PBEsol predicts that ordered Pd$_2$Ge$_{0.25}$Si$_{0.75}$ [Imm2] (at 4 GPa) has a density of states within about 0.4 eV of the Fermi level of 0.404 states/eV per atom.
r2SCAN+rVV10 gives orthorhombic TiNiSi a density of states within about 0.4 eV of the Fermi level of 0.468 states/eV per atom.
PBE gives Zr2TiN3 [P2/m] a density of states within about 0.4 eV of the Fermi level of 0.379 states/eV per atom.
revPBE gives HfW$_3$O$_8$ [C2/m] a density of states within about 0.4 eV of the Fermi level of 0.440 states/eV per atom.
LDA predicts that ordered Ta$_{0.5}$Nb$_{0.5}$C [P$\bar{6}$] (+3% biaxial strain in the (0001) plane, other dimensions held) has a density of states within about 0.4 eV of the Fermi level of 0.550 states/eV per atom, an energy relative to the unstrained cell of 32.76 meV/atom and a mean in-plane stress, positive in tension of 14.23 GPa.
r2SCAN gives Ba2YCu3O8 [P4/mmm] (-1% biaxial strain in the (001) plane) a density of states within about 0.4 eV of the Fermi level of 0.403 states/eV per atom, an energy relative to the unstrained cell of 2.787 meV/atom and a mean in-plane stress, positive in tension of -3.594 GPa.
r2SCAN+rVV10 predicts that Ge$_2$SbInTe$_5$ [P3m1] (-2.4% biaxial strain in the (0001) plane) has a density of states within about 0.4 eV of the Fermi level of 0.254 states/eV per atom, an energy relative to the unstrained cell of 8.092 meV/atom and a mean in-plane stress, positive in tension of -1.751 GPa.
PBE predicts that NiAuIn [P3m1] has a density of states within about 0.4 eV of the Fermi level of 0.484 states/eV per atom.
LDA gives Nb$_3$MoS$_8$ [Cm] (+2.4% biaxial strain in the (100) plane) a density of states within about 0.4 eV of the Fermi level of 0.536 states/eV per atom.
PBE+D3(BJ) predicts that NbMo3S8 [P-6m2] (+1.5% uniaxial strain along [0001]) has a density of states within about 0.4 eV of the Fermi level of 0.189 states/eV per atom.
PBEsol predicts that Sc3NiSi3 [C2/m] (-4.5% biaxial strain in the (001) plane) has a density of states within about 0.4 eV of the Fermi level of 0.599 states/eV per atom, an energy relative to the unstrained cell of 56.31 meV/atom and a mean in-plane stress, positive in tension of -12.77 GPa.
In the lab, unstrained MnAu (phase not stated) shows an ordered moment of 4.6 μB (for Mn, neutron diffraction). r2SCAN gives MnAu [Pm$\bar{3}$m] (+0.5% uniaxial strain along [001]) a density of states within about 0.4 eV of the Fermi level of 0.375 states/eV per atom and a largest spin moment on one atom of 4.159 μB.